{"formula": "TaRuAs", "sg": "F4̄3m, No. 216", "xc": "DFT-PBEsol", "elastic stiffness c44 [GPa]": 83.19, "ν_VRH": 0.348, "vL (polycrystal) [km/s]": 5.132, "polycrystalline shear wave velocity [km/s]": 2.478, "Debye temperature (elastic) [K]": 321.4}
{"formula": "Cd₃S₂Te", "sg": "R3m, No. 160", "xc": "DFT (r2SCAN)", "E_f [eV atom⁻¹]": -0.70}
{"formula": "CaAgSiGe₂", "sg": "I4mm, No. 107", "xc": "DFT (r2SCAN)", "ρλ product along [001] [10⁻¹⁶ Ω m²]": 76.18}
{"formula": "Sc₂AgIn", "sg": "Fm3̄m, No. 225", "xc": "DFT-PBEsol", "computed bandgap energy [eV]": 0.00}
{"formula": "BaMgSi3", "sg": "I-4m2", "xc": "hybrid DFT (HSE06)", "lowest optical phonon frequency at Γ (imaginary shown as negative) [cm^-1]": 117.2}
{"formula": "MoRh6Ga", "sg": "P4/mmm", "xc": "DFT (LDA)", "computed bandgap energy [eV]": 0.00}
{"formula": "Cd₃GeN", "sg": "Pm3̄m, No. 221", "case": "fixed Mg₃GeN cell", "xc": "DFT-PBEsol", "remark": "without LO-TO splitting", "maximum zone-center phonon frequency (no LO-TO splitting) [cm^-1]": 585}
{"formula": "CrRh₂Sn", "sg": "I4/mmm, No. 139", "xc": "SevenNet-0 (machine-learned potential)", "E_f [eV atom⁻¹]": -0.34}
{"formula": "CuSiSO₂", "sg": "Pmc2₁, No. 26", "xc": "rVV10", "remark": "doubtful: the cell and its end members may not have kept one structure", "mixing energy relative to CuSiO₃ and CuSiS₃ in the Pmma structure [meV atom⁻¹]": 30.62}
{"formula": "SrCa₃Pb₆Ga₂", "sg": "R3m, No. 160", "xc": "hybrid DFT (HSE06)", "E_f [eV atom⁻¹]": -0.32}
{"formula": "TiVO₃", "sg": "R3c, No. 161", "xc": "hybrid DFT (HSE06)", "remark": "not the ground state", "cell volume per atom [A^3/atom]": 10.4}
{"formula": "IrO2", "sg": "P42/mnm", "case": "+1.5% uniaxial strain along [001]", "xc": "DFT-PBEsol", "room-temperature resistivity [μΩ·cm]": 7.9, "experiment": "unstrained IrO2 (P42/mnm): resistivity = 50 μΩ cm (300 K)"}